DFT results

formula; symmetry; theory; result
ordered Sc₀.₅Al₀.₅N; P3m1; GW (G0W0@PBEsol); computed electronic band gap 4.11 eV
W2SSe2Te; Cm; HSE06@PBE; computed minimum direct energy gap 1.639 eV
ordered Ge₀.₅Sn₀.₅VC; P3m1; rSCAN; electronic DOS in a window of about ±0.2 eV centered on the Fermi energy 0.714 states/eV per atom
TiTaWAl₉; Fmm2; r2SCAN; electronic DOS in a window of about ±0.4 eV centered on the Fermi energy 0.218 states/eV per atom